{"compound": "triclinic CaZrC₄", "space_group": "P-1", "method": "PBE", "E_f [eV/atom]": 0.0}
{"compound": "rhombohedral In₂AlGaO₆", "space_group": "R3", "method": "RPBE", "remark": "doubtful: it includes the strain energy of another functional's geometry", "E_f [eV/atom]": -1.8}